| formula | symmetry | theory | result |
|---|---|---|---|
| MgZr2Ru5B2 | P4/mbm | DFT (r2SCAN) | Zr 4d partial density of states at the Fermi level per eV per Zr atom 0.54; Ru 4d partial density of states at the Fermi level per eV per Ru atom 1.06; B 2p partial density of states at the Fermi level per eV per B atom 0.14 |
| CoNi2Rh | Ama2 | DFT (r2SCAN) | Co 3d partial density of states at the Fermi level per eV per Co atom 0.78; Ni 3d partial density of states at the Fermi level per eV per Ni atom 0.98; Rh 4d partial density of states at the Fermi level per eV per Rh atom 0.65 |
| Al3Ca2Pd4 | Cmce | DFT (r2SCAN) | Ca 3d partial density of states at the Fermi level per eV per Ca atom 0.31; Pd 4d partial density of states at the Fermi level per eV per Pd atom 0.17; Al 3p partial density of states at the Fermi level per eV per Al atom 0.49 |
| B6ReY2 | Pbam | DFT (r2SCAN) | Y 4d partial density of states at the Fermi level per eV per Y atom 0.16; Re 5d partial density of states at the Fermi level per eV per Re atom 0.80; B 2p partial density of states at the Fermi level per eV per B atom 0.084 |
| Ca2Ga3Pd4Sn | P-4m2 | DFT (r2SCAN) | Ca 3d partial density of states at the Fermi level per eV per Ca atom 0.37; Pd 4d partial density of states at the Fermi level per eV per Pd atom 0.27; Ga 4s partial density of states at the Fermi level per eV per Ga atom 0.071; Ga 4p partial density of states at the Fermi level per eV per Ga atom 0.55; Sn 5s partial density of states at the Fermi level per eV per Sn atom 0.049; Sn 5p partial density of states at the Fermi level per eV per Sn atom 0.49 |
| CuGe2LaPd | P4/nmm | DFT (r2SCAN) | La 5d partial density of states at the Fermi level per eV per La atom 0.44; La 4f partial density of states at the Fermi level per eV per La atom 0.094; Pd 4d partial density of states at the Fermi level per eV per Pd atom 0.21; Cu 3d partial density of states at the Fermi level per eV per Cu atom 0.11; Ge 4s partial density of states at the Fermi level per eV per Ge atom 0.045; Ge 4p partial density of states at the Fermi level per eV per Ge atom 0.36 |
| Mg6InSn12 | R-3 | DFT (r2SCAN) | In 5s partial density of states at the Fermi level per eV per In atom 0.13; In 5p partial density of states at the Fermi level per eV per In atom 0.29; Sn 5s partial density of states at the Fermi level per eV per Sn atom 0.087; Sn 5p partial density of states at the Fermi level per eV per Sn atom 0.49 |
| Al9Cu2Y3 | Immm | DFT (r2SCAN) | Y 4d partial density of states at the Fermi level per eV per Y atom 0.56; Cu 3d partial density of states at the Fermi level per eV per Cu atom 0.077; Al 3p partial density of states at the Fermi level per eV per Al atom 0.14 |
| Ca2SSn | R-3m | r2SCAN+rVV10 | Ca 3d partial density of states at the Fermi level per eV per Ca atom 0.096; Sn 5s partial density of states at the Fermi level per eV per Sn atom 0.022; Sn 5p partial density of states at the Fermi level per eV per Sn atom 0.43; S 3p partial density of states at the Fermi level per eV per S atom 0.003 |
| GeSc6Se5 | C2/m | DFT (r2SCAN) | Sc 3d partial density of states at the Fermi level per eV per Sc atom 0.89; Ge 4s partial density of states at the Fermi level per eV per Ge atom 0.003; Ge 4p partial density of states at the Fermi level per eV per Ge atom 0.066; Se 4p partial density of states at the Fermi level per eV per Se atom 0.060 |
| Mn3Rh4V | Pmmm | DFT (r2SCAN) | V 3d partial density of states at the Fermi level per eV per V atom 1.02; Mn 3d partial density of states at the Fermi level per eV per Mn atom 0.21; Rh 4d partial density of states at the Fermi level per eV per Rh atom 0.31 |
| InSbSe4 | P2/m | r2SCAN+rVV10 | In 5s partial density of states at the Fermi level per eV per In atom 0.001; In 5p partial density of states at the Fermi level per eV per In atom 0.004; Sb 5s partial density of states at the Fermi level per eV per Sb atom 0.041; Sb 5p partial density of states at the Fermi level per eV per Sb atom 0.003; Se 4p partial density of states at the Fermi level per eV per Se atom 0.14 |